DFT results

Formula  Case  Theory  Remark  Shortest interfacial O-Hf bond, adsorbate O to substrate Hf [angstrom]  Shortest hydrogen bond (O-H···O), adsorbate H to acceptor [angstrom]  Largest adsorption-induced change in O-H bond length [angstrom]  Largest change in oxygen-oxygen bond length on adsorption [angstrom]
bare m-HfO2(-111) with adsorbed H2O2  coverage 0.76 per nm², intact  r²SCAN+rVV10  at best metastable, as a reacted form is lower in r2SCAN+rVV10  2.22  1.36  0.140  0.003